Computed values

The (110) face of MnRuCoSn (F-43m) (4.3 Å thick) was studied in N12, where its density of states N(E) averaged over approximately EF ± 0.2 eV equals 1.173 states/eV per atom, its spin polarization near the Fermi level equals 14.05 % and its largest on-site spin moment equals 2.729 μ_B.
Within HISS, NbBC (P-6m2) is found to have a volume per atom of 9.0 Å³ per atom.
A 2D sheet of Hf3VS2Se6 (Cm) (layer count 1) was studied in rVV10, where its electron work function equals 5.69 eV.
A neutral Ta antisite on the Cr site in Ta4MoCr (P4/mmm) (24-atom host supercell, chemical potentials taken from the elemental phases) was studied in GGA-PBEsol, where its defect formation energy equals 0.33 eV.
The (110) face of Rb2KRhF6 (Fm-3m) (9.4 Å thick) was studied in HISS, where its ionization energy equals 7.14 eV.
Within PET-OMat-S (machine-learned potential), Sc3BiTe2 (Immm) is found to have a volume per atom of 26.2 Å³ per atom.
Within r²SCAN, Fe4ZnGa (C2/m) is found to have a net magnetization of 1.61 μB per atom.
Within GGA-PBEsol, a substitutional Lu impurity at the vanadium site (12-fold site) in V5Se4 (I4/m) (substitution level 1/15) is found to have a density of states N(E) averaged over approximately EF ± 0.4 eV of 0.742 states/eV per atom.
The neutral Te vacancy (4-fold site) in Cs2Te3 (Immm) (35-atom simulation cell) was studied in DFT-LDA, where its calculated largest gap near EF equals 1.058 eV and its calculated electronic gap between occupied and empty levels equals 0.000 eV.
A 2D sheet of W3Mo2S6Se4 (Cm) (2-layer stack) was studied in HSE06+D3(BJ), where its ionization energy equals 5.61 eV.
A neutral K vacancy in CsKSb3 (Fmmm) (30-atom cell) was studied in GGA-PBEsol, where its calculated electronic gap between occupied and empty levels equals 0.000 eV.
A neutral Ir vacancy (10-fold site) in SrIr6SiAs3 (P-6m2) (33-atom cell) was studied in SCAN+rVV10, where its density of states N(E) averaged over approximately EF ± 0.4 eV equals 0.366 states/eV per atom.